First-principles data

Compound; Case; Theory; d(Ru–N) of the new bond in the first product [Å]; BO_Mayer(Ru–N) of the new bond in product 1; Hirshfeld charge of Ru in the first product [e]; new Si–C bond length in the second product [Å]; Si–C Mayer bond order in the second product (new bond); Si Hirshfeld charge (reaction site, product 2) [e]
gas-phase reaction RuCp2 + Si(NH2)(OSiH3)3 → Ru(NH2)Cp + Si(OSiH3)3(cyclo[CHCHCHCHCH]); "second reactant: a molecular model of an amino group on oxide; surface modeled: silicon oxynitride"; ωB97X-D3(BJ); 1.90; 0.90; 0.33; 1.87; 0.98; 0.56